DFT results

CV (P$\bar{6}$m2) was studied in DFT (PBE), where its net magnetization equals 0.35 μ_B/atom.
BaF$_{4}$Ni (Cmc2$_{1}$) (+0.75% uniaxial deformation along [100]) was studied in LAK, where its net magnetization equals 0.33 μ_B/atom.
Within DFT (PBEsol), cubic O$_{3}$SrV (ferromagnetic (001) sheets with alternating magnetization) (remark: doubtful) is found to have a net magnetization of 0.00 μ_B/atom.
Within r2SCAN+rVV10, hübnerite (MnO$_{4}$W) is found to have a net magnetization of 0.83 μ_B/atom.
CuNi2O4 (Fd-3m) was studied in DFT-LDA, where its net magnetization equals 0.00 μ_B/atom.
Within DFT (r2SCAN), Ag$_{2}$As$_{2}$FeO$_{7}$ (Imma) is found to have a net magnetization of 0.00 μ_B/atom.
Within HSE03, LiMnSnO4 (Pmc21) (spins alternating (001) planes) is found to have a net magnetization of 0.00 μ_B/atom.
La2FeAlO6 (P4/mmm) was studied in DFT-LDA (remark: doubtful), where its net magnetization equals 0.25 μ_B/atom.